- RP-phase Sr3Ti2O7 with 1 Ba_Sr per 2 f.u., stress-free, space group Cmmm: r2SCAN+rVV10 (remark: not checked against measurements) largest oxygen shift from the ideal position 0.06 Å
- Ni(CO)4(ads) → Ni(CO)3(ads) + CO(ads) on NiSi(010) (Ni–Si termination, axis order b < a < c): r2SCAN+rVV10//rev-vdW-DF2 (remark: the same calculation in rev-vdW-DF2 missed its lab check; it probably has a faster way to split) activation barrier relative to the adsorbed reactant 0.27 eV, saddle-point energy with respect to the gaseous reactant -1.67 eV
- dissociation of adsorbed BH2OH into adsorbed BHOH and H on Ru(0001): harmonic transition-state theory on r2SCAN+rVV10//rev-vdW-DF2 (remark: the same calculation in rev-vdW-DF2 missed its lab check on barriers; a bond is so stretched that an adsorbate may be little more than its pieces) base-10 logarithm of the per-site reverse rate constant in s⁻¹ at 300 °C and unit coverages 9.8
- amorphous indium gallium oxide with an atomic In:Ga ratio of 3:1, O atom (bonded to 2 In and 1 Ga; 3.23 Å from the defect) at an O vacancy (charge 0; the missing O was bonded to 3 In; nearest metals In at 1.8 Å, In at 2.2 Å, In at 2.3 Å, In at 2.8 Å and Ga at 3.8 Å): r²SCAN (remark: not checked against measurements; a learned potential made the glass; with the core hole its sign may differ) initial-state contribution to the O 1s binding energy shift from the average over O atoms in the defect-free film -0.30 eV, initial-state O 1s core-level binding energy shift relative to the same atom in the defect-free structure 0.11 eV
- ZnS in F-43m, No. 216, glide on (111) with slip vector 1/2[1-10], glide-set plane: LDA on r2SCAN geometries (remark: not checked against measurements) unstable stacking fault energy γ_usf with in-plane relaxation also allowed 885 mJ/m²
- wurtzite Zn0.67Mg0.33O with Y on 4.17% of the cation sites and compensating vacancies on 2.08% of the cation sites, stress-free, one quasi-random Zn29Mg16Y2O48 cell: r2SCAN+rVV10 (remark: not checked against measurements) thickness-mode electromechanical coupling coefficient kt² 17.3 %
- one Au atom on free-standing monolayer 1H-MoS2 with one S vacancy in the top face, under 4% biaxial tensile strain, at the transition state for crossing the sheet: r2SCAN+rVV10 z (mid-plane of the sheet = 0) -2.16 Å, Bader charge of Au 0.14 e, Hirshfeld moment on Au 0.01 μB, net magnetic moment (spin) 1 μB, shortest Au-S distance 2.27 Å, shortest Au-Mo distance 2.69 Å
- amorphous oxide with a metal composition of In:Ga:Zn = 3:1:1, Zn atom (bonded to 4 O; 3.74 Å from the defect) at an O vacancy holding one H (charge -1; as H on metal; the missing O was bonded to 3 In and 1 Ga; nearest metals Ga at 1.7 Å, In at 2.4 Å, In at 2.6 Å, In at 2.9 Å and In at 3.4 Å): HSE06 on r2SCAN geometries (remark: such values missed their lab check; a learned potential made the glass; it may ionize in a larger cell; metals trap two of the electrons, and in HSE06 such forms are almost never as stable as charge +1; includes a lasting rearrangement of the glass) ⁶⁷Zn NMR quadrupolar coupling parameter C_Q 39.8 MHz
- HNCO adsorbed on the bare (111) facet of Cu, adsorbed without dissociation, 1.14/nm²: r2SCAN+rVV10 net charge of the adsorbed species by Bader partitioning -0.65 e, ΔWF on adsorption 0.27 eV
- antiparallel PtS2/H-MoTe2 heterobilayer with AbA AcB stacking (PtS2 on top), anion positions in capital letters, lowest plane first, strained to remove the lattice mismatch: rev-vdW-DF2 (remark: not checked against measurements; sensitive to the choice of valence shells) ΔE relative to AbA BaC stacking 94.06 meV per unit cell, interlayer separation measured between the facing planes of atoms 3.844 Å
- amorphous SiO2 with 4.1 OH per 100 Å² of surface, bis(ethylcyclopentadienyl)ruthenium adsorbed on a full inhibitor layer of 2,2,6,6-tetramethyl-3,5-heptanedione (enol) (bound by Hthd + OH* → C11H19O2* + H2O; 1.4 per nm²), less one molecule per cell,, 1.45 nm² supercell: transition-state theory on ωB97M-V//r2SCAN+rVV10 (remark: not checked against measurements; one patch of a glass that a learned potential made; the slab has a lower form; with estimated vibrations) kB T² d ln k_des/dT for molecular desorption at 250 °C 0.99 eV, lg(k_des/s⁻¹), molecular desorption, T = 150 °C 6.4, lg(k_des/s⁻¹), molecular desorption, T = 250 °C 8.7, lg(k_des/s⁻¹), molecular desorption, T = 350 °C 10.2
- SrCd2 in Imma, No. 74, r2SCAN-relaxed structure, a < b < c: r2SCAN+SOC Fermi velocity averaged over the Fermi surface 5.85 ×10⁵ m/s
- amorphous In-Ga-Zn oxide (In:Ga:Zn = 1:3:2), O atom (of a hydroxyl; neighbours Zn at 2.00 Å (which has 4 O), Zn at 2.06 Å (4 O), In at 2.26 Å (5 O); H at 1.000 Å; 1.0 Å from the defect) at interstitial H (charge +1; as a hydroxyl; nearest metals Zn at 2.5 Å, In at 2.5 Å, Ga at 2.5 Å, Zn at 2.6 Å and In at 2.7 Å), 1 eV broadening, energy scale calibrated to ZnO's measured peak: r2SCAN with a full core hole (remark: such values missed their lab check; a learned potential made the glass) leading-edge position of the O K-edge XAS at σ_abs = 0.25 Mb 533.15 eV, center of gravity of the O K-edge absorption from 528 to 548 eV 539.79 eV, E_peak (O K-edge XAS, peak 1 of 3) 534.2 eV, O K-edge NEXAFS peak energy (2nd peak out of 3) 537.1 eV, O K-edge XANES peak position (peak 3 of 3) 540.5 eV
- isolated system of one neutral copper atom and one neutral bromine atom, lowest state found, E(AB) − E(A) − E(B): scalar-relativistic r2SCAN (remark: not checked against measurements) interaction potential at an internuclear distance of 1.2 Å 36.59 eV, interaction potential at an internuclear distance of 1.3 Å 21.68 eV, interaction potential at an internuclear distance of 1.4 Å 12.12 eV, interaction potential at an internuclear distance of 1.5 Å 5.950 eV, interaction potential at an internuclear distance of 1.6 Å 1.999 eV, interaction potential at an internuclear distance of 1.8 Å -2.003 eV
- gaseous SnMe2F, name: fluorodimethyltin: binary-encounter-Bethe (BEB) theory on Hartree-Fock orbitals with an ωB97M-V threshold (remark: not checked against measurements) electron-impact TICS at 10 eV 0.291 Å², electron-impact TICS at 12 eV 0.689 Å², electron-impact TICS at 15 eV 1.42 Å², electron-impact TICS at 20 eV 3.63 Å², electron-impact TICS at 30 eV 6.91 Å², electron-impact TICS at 50 eV 9.62 Å²
- β-Ga2O3, interstitial Cl diffusion, path: the lowest for long-range travel along one line, charge +1: HSE (remark: a rival form or path lies close; not checked against measurements) lowest eigenvalue of the saddle-point elastic dipole tensor relative to the orientation-averaged ground state (positive for lattice expansion) -8.0 eV, second-largest eigenvalue of the migration dipole tensor P_sad − ⟨Pgs⟩, ground state averaged over its orientations, positive sign for dilation -6.3 eV, maximum eigenvalue of the elastic dipole difference P_saddle − ⟨Pgs⟩, with ⟨ ⟩ the average over orientations (positive = expansive) 2.9 eV